Simulation summary

| formula | symmetry | functional | Sn 5s PDOS per atom integrated over occupied states | centroid of the occupied Sn 5s PDOS (E_VBM = 0) [eV] | Sn 5p PDOS per atom integrated over occupied states | centroid of the occupied Sn 5p PDOS (E_VBM = 0) [eV] | F 2p PDOS per atom integrated over occupied states | centroid of the occupied F 2p PDOS (E_VBM = 0) [eV] |
|---|---|---|---|---|---|---|---|---|
| Na4Sn3F10 | C2/c | r2SCAN | 1.6 | -3.36 | 1.0 | -2.90 | 5.7 | -3.66 |